Computed values

Compound & Space group & Functional & Minimum plasma energy over polarizations [eV] & Solar absorption efficiency of a flat surface [%] & Localised surface plasmon Q factor (−ε$_{1}$/ε$_{2}$) for 532 nm light & Power reflection coefficient at 532 nm [%] & Luminous transmittance in daylight (10 nm film) [%] & Difference in reflectivity between polarization directions at a wavelength of 532 nm [points] \\
\hline
BaCu$_{2}$As$_{2}$ & I4/mmm & r2SCAN meta-GGA & 3.37 & 49 & 0.00 & 32 & 62 & 5 \\